Computed values

V₆PdGa [Pm3̄, no. 200]; AM05; calculated band gap: 0.00 eV
SnMnCrO₆ [P312, no. 149]; SCAN+rVV10; density of states within about 0.2 eV of the Fermi level: 0.331 states/eV per atom; spin polarisation near the Fermi level: 100 %; largest spin moment on one atom: 2.711 μB
Ba2UCdO6 [Fm-3m]; r²SCAN; volume: 16.2 Å³ per atom
AuGe₄ [Ccce, no. 68]; GGA-PBEsol (remark: doubtful: the k-mesh, or the interpolation on it, may be too coarse); density of states within about 0.2 eV of the Fermi level: 0.405 states/eV per atom
C₁₈H₁₀Cl₂O₂S₂ [P1̄, no. 2], -2.4% strain applied along the [100] axis; r2SCAN+D3(BJ) (remark: without LO-TO splitting); highest zone-center phonon frequency: 3214 cm⁻¹
ZrCrIr₆ [P4/mmm, no. 123]; GGA-PBEsol (remark: without LO-TO splitting); highest zone-center phonon frequency: 238 cm⁻¹
ordered Nb₃Mo₀.₂₅W₀.₇₅ [I4/mmm, no. 139]; GGA-PBEsol; calculated band gap: 0.00 eV
Rh₅Fe [P4/mmm, no. 123], external pressure of 10 GPa; GGA-PBEsol (remark: not the ground state); density of states within about 0.2 eV of the Fermi level: 1.225 states/eV per atom; spin polarisation near the Fermi level: 4.40 %; largest spin moment on one atom: 2.193 μB; orbital moment of the most magnetic element: 0.056 μB
Sc₂AgGa₂ [P4/mbm, no. 127]; optB88-vdW (remark: doubtful: it includes the strain energy of another functional's geometry); formation energy: -0.52 eV per atom
HfCoSn [P6̄2m, no. 189]; GGA-PBEsol; formation energy: -0.51 eV per atom
C₁₄H₁₀Br₂ [P2₁/c, no. 14], external pressure of 1.5 GPa; r2SCAN+D3(BJ); mean electron effective mass: 2.50 electron masses
trirutile-type Li₂TiF₆, (100) plane strained biaxially by +2.4%; PET-MAD-S 1.6 (machine-learned potential); energy relative to the unstrained cell: 3.773 meV/atom; mean in-plane stress, positive in tension: 2.273 GPa